{"compound": "Sn3SSe5", "space_group": "P3m1", "method": "PBE+D3(BJ)", "lattice constant a [Å]": 3.805, "lattice constant c [Å]": 18.10}
{"compound": "CoPt2NiSi2", "space_group": "R3m", "system": "(11-20) surface, 3.9 Å film", "method": "MACE-MPA-0 (machine-learned potential)", "surface energy [J/m²]": 1.6}
{"compound": "FePt2Ni4", "space_group": "R-3m", "method": "EAM (force field)", "lowest optical phonon at the zone centre (negative if imaginary) [cm⁻¹]": 36.92}
{"compound": "ZrNbN2", "space_group": "P-6m2", "system": "neutral Va_Zr, 36-atom cell", "method": "DFT-PBE", "mean outward shift of the defect site's first shell of neighbours [Å]": 0.067, "largest shift of a host atom [Å]": 0.082}
{"compound": "CuPt-ordered In0.5Ga0.5As", "space_group": "R3m", "system": "(11-20)-oriented surface, 4.2 Å film", "lab value": "bulk In0.5Ga0.5As (alloy, F-43m): band gap = 0.81 eV", "method": "PW91", "calculated band gap [eV]": 1.6}
{"compound": "LiAg3I4", "space_group": "P-43m", "system": "Cd substituting for Li, 1 in 4", "method": "HSE03", "calculated widest gap near the Fermi level [eV]": 1.981, "calculated gap between filled and empty levels [eV]": 0.000, "largest spin moment on one atom [μB]": 0.215}
{"compound": "In3P2As", "space_group": "Imm2", "method": "PET-OMAD-S (machine-learned potential)", "bulk modulus [GPa]": 61}
{"compound": "NaSn2", "space_group": "C2/m", "method": "DFT-PBEsol", "density of states within about 0.4 eV of the Fermi level [states/eV per atom]": 0.184}